GGA-PBE gives Zn$_{Al}$ in ordered In$_{0.5}$GaAl$_{0.5}$O$_3$ in R3 (1 in 4) a lattice constant a of 5.165 Å, a lattice constant c of 13.78 Å, a mean distance from the doped site to its 6 nearest neighbours of 2.118 Å and a change in volume per atom of 1.825 %. GGA-PBE gives Sr2RuSnO6 in I4/m (remark: not the ground state) a density of states within about 0.4 eV of the Fermi level of 0.332 states/eV per atom, a spin polarisation near the Fermi level of -85.78 % and a largest spin moment on one atom of 1.412 μB. rSCAN gives BaPtSb in P-6m2 (remark: doubtful) a density of states within about 0.4 eV of the Fermi level of 0.505 states/eV per atom. r²SCAN gives Hf3SiO8 in Immm a density of 8.551 g/cm³, a mean distance to the nearest neighbour of 1.908 Å, a lattice constant a of 6.175 Å, a lattice constant b of 6.563 Å, a lattice constant c of 6.627 Å and a mean distance from Si to its 6 nearest neighbours of 1.842 Å.